DFT results

HSE06 (relaxed in HSE06) gives a-InGaZnO (In:Ga:Zn = 4:1:1) with one O atom replaced by N (Fermi level at E_c, reference states 1/2 N2 and 1/2 O2, first shell of the O site before defect formation: Ga 2.00 Å, Zn 2.07 Å, In 2.27 Å, In 2.30 Å) (remark: a learned potential made the glass; not checked against measurements, and a related check on crystals missed; one site in one model; includes a lasting rearrangement of the glass) an E_form, charge state 0 of 4.99 eV. r²SCAN + a Boltzmann size-effect model gives nickel monosilicide (Pmmn) (upper face (011), I parallel to the (011) plane and ⊥ [100], single grain, diffuse surfaces (p = 0), lattice parameters with a less than b) (remark: not checked against measurements; its bulk resistivity comes from a calculation that missed its lab check) a ρ_film (5 nm, 295 K) of 22.6 μΩ cm, a ρ_film (10 nm, 295 K) of 15.8 μΩ cm and a ρ_film (20 nm, 295 K) of 12.1 μΩ cm. transition-state theory on optB88-vdW//r²SCAN+rVV10 predicts that the reaction SiMe3(NEt2) → C7H18NSi* + H* (by C-H scission; SiMe3(NEt2) = (diethylamino)trimethylsilane) on Ru (0001), bare (1.01 nm² supercell, gas pressure 10 Pa) (remark: r2SCAN+rVV10 missed its lab check on sticking probabilities; assumes that the H is carried off) has a log10 of the net rate per site in s⁻¹ at 150 °C, for this reaction in the absence of competing ones of 4.1, a log10 of the net rate per site in s⁻¹ at 250 °C, for this reaction in the absence of competing ones of 3.0, a log10 of the net rate per site in s⁻¹ at 350 °C, for this reaction in the absence of competing ones of 2.1 and a log10 of the net rate per site in s⁻¹ at 450 °C, for this reaction in the absence of competing ones of 1.4. r²SCAN+rVV10 gives Ag_4 cluster on the clean W-terminated WC(0001) surface (lowest-energy structure lying parallel to the surface) a closest Ag···Ag contact within the cluster of 2.82 Å, a distance to the nearest surface W atom of 2.74 Å, a sum of the Bader charges of the cluster atoms of -0.91 e, a cluster-projected net spin moment, Hirshfeld scheme of 0.0 μ_B and an energy to detach the cluster from the support with its shape held frozen (positive if bound) of 7.79 eV.